Calculated properties

Within r²SCAN, the (100) surface of LaFeSi2 in Cmcm (6.2 Å film) is found to have a density of states within about 0.2 eV of the Fermi energy of 0.470 states/eV per atom, a spin polarization ratio near the Fermi energy of -5.35 % and a maximum site-projected spin moment of 2.529 Bohr magnetons.

The (010) surface of PdNi2Ge2 in Pm (5.5 Å film) was studied in BLYP, where its density of states within about 0.2 eV of the Fermi energy equals 0.658 states/eV per atom.

Within GGA-PBEsol, the (1 0 0) surface plane of Ta$_{5}$Mo$_{4}$ in I4/mmm, No. 139 (4.8 Å film) is found to have a density of states within about 0.2 eV of the Fermi energy of 1.495 states/eV per atom.

Within GGA-PBEsol, a (10-10) film of La6GaSb2 (about 15 Å thick (on the ordered crystal's own axes)) is found to have a density of states within about 0.2 eV of the Fermi energy of 1.382 states/eV per atom.

YNbAsO in P4/nmm, No. 129 was studied in TM, where its density of states within about 0.2 eV of the Fermi energy equals 0.528 states/eV per atom.

Zr$_{2}$AlSi$_{2}$ in Immm, No. 71 was studied in rev-vdW-DF2, where its density of states within about 0.2 eV of the Fermi energy equals 0.441 states/eV per atom.

The (1 1 0) surface plane of ScFeAl$_{2}$ in P4/mmm, No. 123 (8.3 Å film) was studied in r2SCAN+rVV10, where its density of states within about 0.2 eV of the Fermi energy equals 0.649 states/eV per atom, its spin polarization ratio near the Fermi energy equals -8.86 % and its maximum site-projected spin moment equals 2.534 Bohr magnetons.

Within GGA-PBEsol, Sr2Sn2Bi in Cmmm is found to have a density of states within about 0.2 eV of the Fermi energy of 0.366 states/eV per atom.